Calculated properties

Crystal  Space group  Theory  Electron DOS mass mde [mₑ]  Electron effective density of states (Nc) at 300 K [cm^-3]  Energy separation to the next conduction band of the same spin [eV]  Effective mass of a hole (m*h) [mₑ]  m*_DOS,h [mₑ]  Valence band effective density of states Nv at 300 K [cm^-3]
uranium(IV) phosphite (U(HPO3)2)  P-3m1  r2SCAN+rVV10  12  1.1e+21  0.05  39  16  1.7e+21